First-principles data

Calculations on Sn_In (site 1 of 2) in rhombohedral In₃Te₄ (R3̄m, #166) (substituted fraction x = 1/12) with HSE06+D3(BJ) (remark: doubtful) yield a substitution energy E_sub of 0.23 eV.
With GGA-PBEsol, we obtain for monoclinic Ag₈Sn₃ (100) (C2/m, #12) (9.1 Å thick layer) a surface formation energy of 0.93 J m⁻².